Calculated properties

According to TASK, a Ga vacancy near the Al2O3/In0.5Ga0.5As(001) (As-terminated) interface (2.4 Å from interface 1 toward the In0.5Ga0.5As bulk, top As-terminated (001) In0.5Ga0.5As/Al2O3 boundary, bonds to 4 As) (remark: one site in one model; one charge is only metastable; the defect moves or rebonds away from this site; includes a wider rearrangement of the stack; not converged with the cell's size; a lower state of another sort isn't counted; the same calculation in HSE06 missed its lab check) has an ε(+1/0) − E_VBM, In0.5Ga0.5As of 0.88 eV.